compound  functional  remark  result
IrTe2/Ge(110) metal-semiconductor junction  r2SCAN with HSE06 band edges  this method failed its lab check  Φ_Bn 0.71 eV; Φ_Bp -0.06 eV
C(0001) (P6_3/mmc)/AlGaN2(010) (Pmc2_1) [wurtzite (10-10)] interface  r2SCAN+rVV10 with HSE06 band edges  this method failed a lab check: a barrier's change between two metals on one substrate  Φ_Bn 2.51 eV; Φ_Bp 1.88 eV
Zr3Ti on top of Al2O3  r2SCAN with HSE06 band edges  a learned potential made the glass; doubtful  Φ_Bp 4.676 eV
Tb/ZnS(110) metal-semiconductor junction  r2SCAN with HSE06 band edges  this method failed a lab check: a barrier's change between two contacts on one III–V crystal; this method failed a lab check: a barrier's change between two nitrides or other such compounds on Si or Ge; 4f levels left out  Φ_Bn 1.14 eV; Φ_Bp 2.21 eV
Cmcm ZrSi2(010) on Fd-3m Bi2Ir2O7(100)  r2SCAN+rVV10  -  work of interfacial separation 4.32 J/m^2; shortest interfacial contact distance 1.89 Å; contact potential difference Φ(ZrSi2) − Φ(Bi2Ir2O7) 0.05 eV
interface of KNbO3 with PbHfO3 on KTaO3(001)  a dielectric-dependent hybrid + spin-orbit coupling  -  VBM of KNbO3 relative to PbHfO3 -0.701 eV; theoretical band gap of KNbO3 2.902 eV; theoretical band gap of PbHfO3 3.048 eV
interface of Al0.3125Ga0.6875As0.9375P0.0625 with GaAs on GaAs(001)  HSE06 + spin-orbit coupling  -  CBM of GaAs relative to Al0.3125Ga0.6875As0.9375P0.0625 -0.264 eV; VBM of Al0.3125Ga0.6875As0.9375P0.0625 relative to GaAs -0.204 eV; theoretical band gap of Al0.3125Ga0.6875As0.9375P0.0625 1.772 eV; theoretical band gap of GaAs 1.304 eV
AgCuS(010) (Cmcm)/NaErS2(10-14) (R-3m) stack  r2SCAN+rVV10  -  work of interfacial separation 0.49 J/m^2; shortest interfacial contact distance 2.82 Å; interface dipole Δ -0.25 eV